Computed values

Compound; Symmetry; Method; Result
GeSi8; P2_1; the study of doping limits (r2SCAN+rVV10, against HSE06's band edges); "p-type dopability limit above the valence band edge -0.55 eV; n-type Fermi-level pinning position below the conduction band edge -0.90 eV"
CaBe2As2 (102); I4/mmm; r2SCAN+rVV10; surface energy σ 0.66 J m⁻²
Hg2GeTe3Se; P-4; r²SCAN; E_form -0.17 eV atom⁻¹
Ba3Fe2Ta6O21; C2/c; r2SCAN+U; calculated minimum direct band gap 2.87 eV